DFT results

monoclinic HfO2(-111) with hydroxyl coverages of 2.3 OH/nm² (terminal) and 2.3 OH/nm² (bridging), reaction O-H* + HfCl4 → O-HfCl3* + HCl (first ligand exchange), A = 1.31 nm² per surface cell by r²SCAN+rVV10 => Hf-O bond length of the newly formed bond in the product 2.00 Å